First-principles data

Q: What does HSE06+D3 give for Kr in Fm-3m?
A: The electron band mass is 0.53 m_e.
Experiment gives Kr (solid, Fm-3m) an electron mass of 0.5 m_e (from Wannier series of methyl iodide impurity, impurity absorption spectra).

Q: What does vdW-DF2 give for Ca3GeO5 in No. 215 (under biaxial strain of -1.5% in the (001) plane, other dimensions fixed)?
A: The electron band mass is 0.43 m_e.

Q: What does r2SCAN-L give for Ta4Mo3 in No. 139 (uniaxial strain ∥ [100]: -1%)?
A: The mean density of states in a window of roughly ±0.2 eV centred on E_F is 0.876 states/eV per atom, the E_strained − E_unstrained is 1.094 meV atom⁻¹ and the longitudinal stress in uniaxial tension (+) or compression (−) is -2.201 GPa.

Q: What does DFT-PBEsol give for CrVAl in No. 107?
A: The ΔE_f is -0.18 eV/atom.

Task: estimate the DFT-PBEsol result for RbMg4Sb3 in No. 123.
Answer: elastic-constant Debye temperature T_D 193.7 K

Task: estimate the DFT-PBEsol result for SrNi3O4 in No. 223.
Answer: mean density of states in a window of roughly ±0.4 eV centred on E_F 0.535 states/eV per atom

Q: What does vdW-DF-C09 give for BaIrGeO6 in No. 149 (-1% (0001) biaxial strain)?
A: The mean density of states in a window of roughly ±0.2 eV centred on E_F is 0.685 states/eV per atom, the spin polarization around the Fermi energy is 33.20 % and the maximum atom-resolved spin moment is 0.721 Bohr magnetons.

Task: estimate the MACE-MPA-0 (machine-learned potential) result for Zr4WN5 in No. 166.
Answer: arithmetic mean of the Voigt and Reuss shear moduli 107.1 GPa, aggregate Young's modulus Y (VRH) 281.9 GPa, second-order elastic constant C11 404.0 GPa, second-order elastic constant C12 182.4 GPa, second-order elastic constant C13 193.2 GPa and second-order elastic constant C33 348.1 GPa